First-principles data

Task: estimate the HSE06 on r2SCAN geometries result for an O atom (bonded to 1 In and 2 Ga; 3.27 Å from the defect) at interstitial H (charge +1; as a hydroxyl; nearest metals Zn at 2.3 Å, In at 2.7 Å, In at 2.7 Å, In at 2.8 Å and Zn at 3.0 Å) in amorphous InGaZnO4 (cooled at 3 K/ps) (remark: such values missed their lab check; a learned potential made the glass).
Answer: ¹⁷O quadrupole coupling constant (C_Q) 5.08 MHz